DFT results

| formula | space group | system | functional | H adsorption energy (r2SCAN) [eV] | DFT-r2SCAN CO adsorption energy [eV] | E_ads(H) − E_ads(CO) (r²SCAN) [eV] |
|---|---|---|---|---|---|---|
| Pd3Au3Zn2Al4 | P4/mmm | slab: large | r2SCAN meta-GGA | 0.05 | -0.85 | 0.90 |